Simulation summary

Zr4CuGa3 [Pmm2]; r²SCAN; rigidity modulus 60.3 GPa; modulus of elasticity 156 GPa; Poisson ratio 0.29; ρ_calc 7.00 g cm⁻³; bulk modulus of elasticity 122 GPa; universal anisotropy index (5G_V/GR + KV/KR − 6) 2.4